DFT results

Compound & Case & Functional & Remark & Result \\
\hline
interstitial Ga near the interface of amorphous SiO2 on amorphous InGaZnO4 (model 2) & 2.3 Å into the amorphous SiO2 from interface 2, bonded to 5 O at charge +3, bonded to 1 O at charge +1, Fermi level at the VBM of amorphous InGaZnO4, against α-Ga & r2SCAN & one site in one model; not checked against measurements & formation energy (charge +1) -1.50 eV \\
CCCCC adsorbed on Al/Co-terminated CoAl(110) precovered with 3.3 I per nm² & 0.91 nm² cell & RPBE//rev-vdW-DF2 & the same calculation in rev-vdW-DF2 missed its lab check on clean surfaces & formation energy (against CH4(g) and H2(g)) 10.99 eV; change in adsorption energy from the clean surface (positive if weaker) 1.08 eV \\
amorphous indium gallium zinc oxide (In:Ga:Zn = 2:1:2 in atomic ratio) with interstitial oxygen & where the defect of charge 0 is a peroxide species, first O coordinated to Zn at 1.95 Å and In at 2.14 Å, second to In at 2.17 and 2.34 Å, EF at the bottom of the conduction band, with respect to 1/2 O₂ & HSE06 & a learned potential made the glass; not checked against measurements, and a related check on crystals missed; a single hole may be bound too weakly; one site in one model & formation energy (charge -1) 0.66 eV \\
Ga vacancy near the SiO₂ interface on both polar faces of GaN & 3.9 Å into the GaN from interface 2, the N face, (000-1), of GaN against SiO2, at a site bonded to 4 N, Fermi level at the VBM of GaN, against α-Ga & HSE06 & one site in one model; not converged with the cell's size; an unsure charge correction; a hybrid's energy for a metal is a doubtful reference; not checked against measurements & formation energy (charge -3) 12.91 eV \\
interstitial H in amorphous In-Si-Zn oxide (In:Si:Zn = 3:1:2) & mean over sites, Fermi level at the conduction band minimum, against ½H2 & DD-PBE0 & a learned potential made the glass; not checked against measurements; some of its traps are shallow in r2SCAN, and may ionise in a larger cell & formation energy (charge -1) 0.01 eV \\
O interstitial in amorphous InGaZnO₄ & at a site where it rests at charge 0 as a peroxide ion, with O bonded to Ga at 1.86 Å, Ga at 2.25 Å, and O bonded to Zn at 1.92 Å, Fermi level at the conduction band minimum, against ½O2 & HSE06 (relaxed in HSE06) & a learned potential made the glass; not checked against measurements, and a related check on crystals missed; one site in one model & formation energy (charge -2) -1.61 eV \\
an O vacancy in amorphous In-Hf-Zn oxide (In:Hf:Zn = 3:1:2) & mean over sites, Fermi level at the conduction band minimum, against ½O2 & HISS & a learned potential made the glass; not checked against measurements; some of its traps are shallow in r2SCAN, and may ionise in a larger cell; at some sites another trap is over 1 eV lower & formation energy (charge 0) 4.18 eV \\
C-site vacancy in the interface region of SiO₂ on a 4H-SiC(112̄0) substrate & 0.7 Å into the 4H-SiC from interface 1, at a site bonded to 4 Si, Fermi level at the VBM of 4H-SiC, against graphite & HSE06 & one site in one model; includes a wider rearrangement of the stack; not converged with the cell's size; not checked against measurements & formation energy (charge +2) -0.13 eV \\
CH3O adsorbed on Ru(0001) precovered with 1.9 (MeCp) per nm² & 1.59 nm² cell & rev-vdW-DF2 & this method missed its lab check on clean surfaces & formation energy (against CH4(g), H2O(g) and H2(g)) 0.43 eV \\
SiH₂Cl on Si-terminated NbSi₂(101̄2) with 16.9 Nb atoms per nm² preadsorbed & lateral cell area: 1.53 nm² & rev-vdW-DF2 & this method missed its lab check on clean surfaces; the surface itself rearranges; the layer rearranges into a lower form than its reference; an adsorbed state may be short-lived; the layer is metastable & formation energy (against SiH4(g), HCl(g) and H2(g)) -2.96 eV; change in adsorption energy from the clean surface (positive if weaker) -1.17 eV \\
Al(iPr-amd)Cl adsorbed on Al/Cu-terminated η2-CuAl(001) (axes b < c < a) & iPr-amd: N,N'-diisopropylacetamidinate & rev-vdW-DF2 & this method missed its lab check & formation energy (against Al(s), CH4(g), NH3(g), HCl(g) and H2(g)) 2.60 eV \\
vacant O site near the amorphous Al₂O₃/monolayer MoS₂ interface & 5.2 Å from interface 1 on the amorphous Al₂O₃ side, site bound to 3 Al, Fermi energy at the valence band edge of the MoS₂ monolayer, chemical potential from molecular O₂ & HISS & one site in one model; not converged with the cell's size; a lower structure may be missing; not checked against measurements & formation energy (charge +2) -0.47 eV \\
vacant O site near the boundary between HfO₂ and GaN(0001) & 1.9 Å into amorphous HfO₂ from interface 2 (N face, (0001̄), of GaN), site bonded to 2 Hf, EF at the GaN VBM, relative to O₂ molecules & HISS & one site in one model; a nearby site is lower; a lower state of another sort isn't counted; includes a wider rearrangement of the stack; not converged with the cell's size; a lower structure may be missing; not checked against measurements & formation energy (charge +2) -1.96 eV \\
interstitial H near the interface of monoclinic ZrO2(001) on amorphous SiO2 & 6.8 Å into the amorphous SiO2 from interface 2, bonded to 1 O at charge +1, bonded to 1 Si at charge -1, Fermi level at the VBM of monoclinic ZrO2, against H2 molecules & r2SCAN & one site in one model; its depth differs with its charge; not checked against measurements & formation energy (charge +1) -1.80 eV \\
Hf replacing In near the interface of an amorphous HfO₂ layer on amorphous In₃GaZn₂O₈ & 4.6 Å into the amorphous In3GaZn2O8 from interface 1, at a site bonded to 6 O, Fermi level at the VBM of amorphous In3GaZn2O8, against hcp Hf and tetragonal In & HSE06 & one site in one model; a hybrid's energy for a metal is a doubtful reference; not checked against measurements & formation energy (charge +1) -8.06 eV \\
SiH3SiHSiH3 adsorbed on Si-terminated TaSi2(10-12) precovered with 11.8 Si per nm² & 1.53 nm² cell & RPBE//rev-vdW-DF2 & the same calculation in rev-vdW-DF2 missed its lab check on clean surfaces & formation energy (against SiH4(g) and H2(g)) -0.26 eV \\
Si vacancy near the interface in a ZrO₂/SiO₂/Si(001) stack & depth 1.7 Å into Si measured from interface 1, the upper Si(001) face facing SiO₂, site bonded to 4 Si, Fermi energy at the Si VBM, μ_Si referenced to Si & HISS & one site in one model; the defect moves or rebonds away from this site; not checked against measurements & formation energy (charge +2) 3.20 eV \\
Ni(CH2CHCH2)Cp adsorbed on Si-terminated NiSi2(111) precovered with 15.6 Ni per nm² & lateral cell area: 1.15 nm² & RPBE//rev-vdW-DF2 & the same calculation in rev-vdW-DF2 missed its lab check on clean surfaces & formation energy (against Ni(CH2CHCH2)Cp(g)) -0.34 eV \\
adsorbed CH₃C(C)C(CH)CH₃ on Al/Ru-terminated RuAl(110) & - & RPBE//rev-vdW-DF2 & the same calculation in rev-vdW-DF2 missed its lab check & formation energy (against CH4(g) and H2(g)) 6.70 eV \\
BHF/Rh(100) adsorption system & - & RPBE//rev-vdW-DF2 & the same calculation in rev-vdW-DF2 missed its lab check; some starts fell apart, so it may be short-lived & formation energy (against BH3(g), HF(g) and H2(g)) -1.86 eV \\
CN on Al-terminated Ni₂Al₃(101̄1) & - & r2SCAN+rVV10//rev-vdW-DF2 & the same calculation in rev-vdW-DF2 missed its lab check & formation energy (against CH4(g), NH3(g) and H2(g)) 1.93 eV \\
extra H₂O molecule, whole or dissociated into two OH groups, in amorphous Ga-Zn oxide (Ga:Zn = 1:2) & at a site beside a void where it rests at charge 0 as two hydroxyls, with O bonded to Zn at 1.98 Å, Zn at 2.00 Å, Zn at 2.11 Å, and O bonded to Zn at 1.89 Å, Zn at 1.94 Å, Zn at 2.22 Å, Fermi level at the conduction band minimum, against water vapour & DD-PBE0 & a learned potential made the glass; not checked against measurements, and a related check on crystals missed; without dispersion; one site in one model & formation energy (charge 0) -1.32 eV \\
interstitial H near the interface of Al2O3 on cation-terminated In0.5Ga0.5As(001) & 0.4 Å into the amorphous Al2O3 from interface 1, the upper cation-terminated (001) face of In0.5Ga0.5As against Al2O3, bonded to 1 O at charge +1, bonded to 1 In at charge -1, Fermi level at the VBM of In0.5Ga0.5As, against H2 molecules & r2SCAN & one site in one model; the H stays a proton, with its electrons on the stack's own atoms; a charge may be bound only by the small cell; not checked against measurements & formation energy (charge 0) 0.72 eV \\
N replacing O near the interface of an amorphous Al₂O₃ layer on amorphous InGaZnO₄ & 1.4 Å into the amorphous Al2O3 from interface 2, at a site bonded to 3 Al, Fermi level at the VBM of amorphous InGaZnO4, against N2 molecules and O2 molecules & HSE06 & one site in one model; includes a wider rearrangement of the stack; not converged with the cell's size; not checked against measurements & formation energy (charge +3) 1.50 eV \\